Calculated properties

According to PBEsol, InSc$_3$O$_2$ in Pmmn has a N(E) within ~0.4 eV of E$_F$ of 0.394 states/eV per atom.

According to PBEsol, the (110) facet of Pd$_3$Mo$_2$ in I4/mmm (7.7 Å film) has a work function of 4.7 eV.

At the r²SCAN+D3(BJ) level, an isolated sheet of TeSe$_2$ in C2/m (4 layers) shows a valence band maximum below the vacuum level of 4.9 eV.

According to PBEsol, Ba substituting for La in La2Ir2Cu in C2/m (1 in 12) (remark: doubtful: it relaxed to a cell whose proportions differ from the given one's by over 8%) has a ΔE$_{sub}$ of 1.3 eV.

According to HISS, selenium at the boron position (Se$_{\mathrm{B}}$) in Ti$_4$BN$_2$ in Cmcm (1 in 6) has a N(E) within ~0.4 eV of E$_F$ of 0.268 states/eV per atom.

According to HISS, the (110) facet of Al$_2$NiSr in Cmcm (7.7 Å film) has a work function of 2.9 eV.

At the PBEsol+SOC level, a slab model of the (110) surface of Pt$_4$Rh (about 9 Å thick ({210} on the underlying cubic axes), with Co for the outermost Pt) shows a net magnetization of 0.7 μ_B/atom.

According to r²SCAN+D3(BJ), antimony at the selenium position (Sb$_{\mathrm{Se}}$) (site 2 of 3) in Zn$_6$S$_2$Se$_3$Te in Cm (1 in 9) has a calculated maximum bandgap in the neighbourhood of the Fermi energy of 1.502 eV and a calculated E$_{gap}$ (HOMO-LUMO) of 0.000 eV.

At the r²SCAN+D3(BJ) level, a sheet of Hf3ZrS4Te4 in Pm (2 layers) shows a cleaving energy of 0.3 J/m².

At the WC level, the (110) facet of Al$_2$SiS in I$\bar{4}$2d (7.8 Å film) shows an electron affinity χ of 4.3 eV.

According to BLYP, the (100) facet of PbFCl-type BaFI (11.5 Å film) (remark: doubtful: it includes the strain energy of another functional's geometry) has a γ$_{surf}$ of 0.2 J/m².

At the r²SCAN+SOC level, the (110) facet of AlZnY$_2$ in P4/mmm (5.0 Å film) (remark: doubtful: it includes the strain energy of another functional's geometry) shows a γ$_{surf}$ of 1.2 J/m².